DFT results

Calculations on the etch step (*O)4Si + HCl(g) → (*O)3SiCl + *OH (HCl breaking the Si-O back bond) on siloxane-terminated α-quartz SiO$_{2}$(0001), bare (1.44 nm² slab model) with r2SCAN+rVV10 yield a change in the cell's outward dipole (with the products adsorbed, from the surface before the step) of -0.03 e Å. Calculations on the reaction AlCl3(g) → AlCl2* + Cl* (dissociative adsorption; AlCl2 goes to the N rest atom and Cl to the Al adatom) at an adatom and the nearest rest atom (bare Al and bare N) on clean (000$\bar{1}$) face of AlN in the (2×2) aluminum-adatom phase (lateral cell size 1.00 nm²) with r2SCAN+rVV10 yield a change in the cell's outward dipole (at the transition state, from the surface before the step) of -0.40 e Å and a change in the cell's outward dipole (with the products adsorbed, from the surface before the step) of -0.86 e Å. Calculations on the etch step Cl2(g) → Cl (on 1 As) + Cl (on 1 In) (Cl2 breaking its Cl-Cl bond) on adsorbate-free InAs(110) (1.57 nm² slab model) with r2SCAN+rVV10 yield a change in the cell's outward dipole (with the products adsorbed, from the surface before the step) of -0.42 e Å. With r2SCAN+rVV10, we obtain for the etch step (*Si)3Si(OH) + HF(g) + H2O(g) → (*Si)3SiF + H2O(g) + H2O(g) (HF replacing OH, with H2O as the proton's relay) on OH-Si(111) (every atop Si site bearing one OH) (1.15 nm² slab model) a change in the cell's outward dipole (after the step, with any gaseous product gone, from the surface before the step) of -0.14 e Å. Calculations on the etch step (*N)2(*NH)Si(OCH3) + HCl(g) → (*N)2(*NH)SiCl + CH3OH(g) (HCl replacing OCH3) on (0001) surface of β-Si$_{3}$N$_{4}$ terminated by NH$_{2}$ (6.0 nm⁻²) and NH (6.0 nm⁻²) (1.50 nm² slab model) with r2SCAN+rVV10 yield a change in the cell's outward dipole (after the step, with any gaseous product gone, from the surface before the step) of -0.18 e Å. Calculations on the etch step (*Ge)SiCl3 + HF(g) → *GeH + SiCl3F(g) (HF breaking the last Si-Ge back bond) on (111) surface of germanium with every outermost atom terminated by a single hydrogen atom (1.25 nm² slab model) with r2SCAN+rVV10 yield a change in the cell's outward dipole (at the transition state, from the surface before the step) of -0.18 e Å, a Hirshfeld charge of the reacting Ge atom (at the transition state) of 0.01 e, a Hirshfeld charge of the reacting Si atom (at the transition state) of 0.32 e, a Hirshfeld charge of the reacting F atom (at the transition state) of -0.14 e, a Hirshfeld charge of the reacting H atom (at the transition state) of 0.03 e and a change in the cell's outward dipole (after the step, with any gaseous product gone, from the surface before the step) of 0.19 e Å. With r2SCAN+rVV10, we obtain for the reaction AsH2C(CH3)3(g) + CH3* → AsHC(CH3)3* + CH4(g) (exchange with a surface group; the molecule's H atom bonds to the surface group's C atom, and the rest of the molecule stays on the surface) at a surface Ga atom on otherwise adsorbate-free GaP(110) (with H bonded to a neighboring P, cell area 1.25 nm²) a change in the cell's outward dipole (at the transition state, from the surface before the step) of 0.45 e Å and a change in the cell's outward dipole (after the step, with any gaseous product gone, from the surface before the step) of 0.06 e Å. Calculations on the etch step (*Ge)(*GeH)(*Si)SiH + Cl2(g) → (*Ge)(*GeH)SiHCl + *SiCl (Cl2 breaking the Si-Si back bond) on Si0.5Ge0.5(100)-(2×1), with one H on each dimer atom (at the Si that starts bonded to H at 1.49, Si at 2.36, Ge at 2.40 and Ge at 2.45 Å, whose 2.36 Å bond breaks, 1.22 nm² cell) with r2SCAN+rVV10 (remark: one random arrangement of the alloy) yield a change in the cell's outward dipole (after the step, with any gaseous product gone, from the surface before the step) of -0.22 e Å.